DFT results

Crystal, Symmetry, Case, Functional, Remark, Result, expt.
La2Y5Hf6N15, Cm, -, r2SCAN meta-GGA, -, density 8.64 g/cm³; energy above the convex hull of competing phases 21 meV per atom; cohesive energy 6.84 eV per atom, -
Ti2W2AlC3, P6_3/mmc, "neutral vacant aluminum site (Va_Al), under aluminum-rich conditions", r2SCAN meta-GGA, -, E_form 1.7 eV, -
Nb5C4H, I4/m, -, r2SCAN meta-GGA, -, volume per atom 11 A^3/atom, -
Al2SeS2, Cc, -, r2SCAN+rVV10, -, magnetic moment 0.0 μ_B/atom, -
CaSnSe2, R-3m, -, r2SCAN+rVV10, -, volume per atom 27 A^3/atom, -
Al2WO6, Pbcn, -, r2SCAN+U, -, energy above the convex hull of competing phases 16 meV per atom, -
Ta4FeSiB2, I4/mcm, -, r2SCAN meta-GGA, -, magnetic moment 0.0 μ_B/atom, -
niobium digermanide, P6_222, hydrogen interstitial defect (H_i), r2SCAN meta-GGA, -, H binding energy (one added atom) -0.83 eV; partial atomic volume of a single added H atom 3.5 Å^3; change in total magnetization of the cell upon insertion of one H atom 0.00 μ_B, -
Li2MoO4, R-3, -, r2SCAN meta-GGA, -, density 3.07 g/cm³; energy above the convex hull of competing phases -61 meV per atom; cohesive energy 5.20 eV per atom, density = 3.03 g/cm³ (single crystal)
Ta2W2As, P4mm, -, r2SCAN meta-GGA, -, compression modulus 156 GPa, -
Na3TeF, Pm-3m, carriers: electrons, HSE06 hybrid DFT, -, HSE06 electron effective mass along the lightest direction 0.26 mₑ; HSE06 electron effective mass along the heaviest direction 0.26 mₑ; electron density-of-states effective mass (HSE06) 0.25 mₑ; assured electron DOS mass mde calculated with the HSE06 hybrid functional 0.25 mₑ; n-type Fermi surface complexity factor Nv*K* from HSE06 0.9; assured n-type complexity factor calculated with the HSE06 hybrid functional 0.9, -
Hf3NbN4, I4/mmm, "neutral vacant nitrogen site (Va_N), under nitrogen-rich conditions", DFT (PBEsol), -, E_form 1.7 eV, -
(112)-oriented WCd7As16 surface, I222, -, r2SCAN+rVV10, perhaps lowered by a distortion, E_surf 0.6 J m-2, -
(11-20)-oriented CuAl2Cr3S8 surface, R3m, -, r2SCAN meta-GGA, -, E_surf 0.9 J m-2, -
SnTa3S6, P6_322, -, r2SCAN+rVV10, -, volume per atom 21 A^3/atom, -
(010)-oriented thorium monosilicide surface, Cmcm, -, r2SCAN+rVV10, -, E_surf 1.4 J m-2, -